Calculated properties

Compound & Space group & Method & Remark & ω$_{max}$(Γ) [1/cm] \\
\hline
AuAsTe$_{4}$ & C2/m, monoclinic & r²SCAN & without LO-TO splitting & 151 \\
CaLa2VO6 & R-3 & PBEsol & without LO-TO splitting & 680 \\